Within r2SCAN+rVV10, OH-terminated MgO(111) (initial bridging hydroxyl density 13.1 nm⁻²) with 13.1 OH/nm² exchanged for F (simulation cell with a 0.92 nm² cross-section parallel to the surface) is found to have a mean Bader charge before the modification (surface Mg bonded to 3 F of the added atoms) of 1.75 e, a mean Bader charge after the modification (surface Mg bonded to 3 F of the added atoms) of 1.76 e, a mean length of the intact back bonds to O before the modification (surface Mg bonded to 3 F of the added atoms) of 2.102 Å and a mean length of the intact back bonds to O after the modification (surface Mg bonded to 3 F of the added atoms) of 2.100 Å. initially bare tetragonal SrTiO3(001), SrO-ended, after replacing 14.9 O per nm² by S (simulation cell with a 1.21 nm² cross-section parallel to the surface) was studied in r2SCAN+rVV10 (remark: a rebuilt layer, which a real surface needn't reach; the slab may be too thin), where its mean Bader charge before the modification (lifted surface Sr bonded to 4 S of the added atoms) equals 1.61 e and its mean Bader charge after the modification (lifted surface Sr bonded to 4 S of the added atoms) equals 1.54 e. initially bare hexagonal La2O3(0001), after adsorbing 11.6 HBr per nm² (1.20 nm² cell) was studied in r2SCAN+rVV10 (remark: a rebuilt layer, which a real surface needn't reach), where its mean Bader charge before the modification (surface La bonded to 2 Br of the added atoms) equals 2.08 e, its mean Bader charge after the modification (surface La bonded to 2 Br of the added atoms) equals 2.09 e, its mean length of the intact back bonds to O before the modification (surface La bonded to 2 Br of the added atoms) equals 2.447 Å and its mean length of the intact back bonds to O after the modification (surface La bonded to 2 Br of the added atoms) equals 2.392 Å. initially bare 4H-SiC(112̄0) slab + 7.5 Br nm⁻² (simulation cell with a 1.07 nm² cross-section parallel to the surface) was studied in r2SCAN+rVV10, where its mean Bader charge before the modification (surface Si bonded to 1 Br of the added atoms) equals 2.75 e, its mean Bader charge after the modification (surface Si bonded to 1 Br of the added atoms) equals 2.89 e, its mean length of the intact back bonds to C before the modification (surface Si bonded to 1 Br of the added atoms) equals 1.792 Å and its mean length of the intact back bonds to C after the modification (surface Si bonded to 1 Br of the added atoms) equals 1.849 Å.